Simulation summary

MnRbCs2Cl5 in I4/mcm by GGA-PBE → density 2.97 g/cm³, energy above competing phases 20 meV/atom, cohesive energy 3.22 eV/atom
alpha-V2Cu2O7 by r²SCAN → density 4.03 g/cm³, energy above competing phases 8 meV/atom, cohesive energy 5.25 eV/atom [experiment: density 3.969 g/cm³ (α, single crystal, measured density)]
BeGd2O4 in Cmc2_1 by r²SCAN → density 7.41 g/cm³, energy above competing phases 132 meV/atom, cohesive energy 6.69 eV/atom
CaMg2Bi2 in P-3m1 by r²SCAN → density 5.61 g/cm³, energy above competing phases -91 meV/atom, cohesive energy 2.72 eV/atom [experiment: density 5.8 g/cm³ (Al2CaSi2 type, direct density measurement)]